Calculated properties

| Formula | Symmetry | System | Theory | Remark | Defect relaxation volume for q = 0 [Å3] |
|---|---|---|---|---|---|
| alpha-Al2O3 | R-3c | S on O's site next to a vacancy of O, in the lowest form on its migration path | DD-r²SCAN | a rival form or path lies close; not checked against measurements | 12.4 |